First-principles data

Be2ZnTe3 in Cc, monoclinic by r2SCAN+rVV10 => density 5.34 g/cm³, energy relative to competing phases 9 meV atom⁻¹, atomisation energy per atom 3.30 eV/atom